Cs3MgH5 (space group I4/mcm)
functional: r2SCAN meta-GGA
magnetic moment: 0.00 μB per atom

delafossite AgScO2
functional: r2SCAN+rVV10
volume: 13.6 Å³ per atom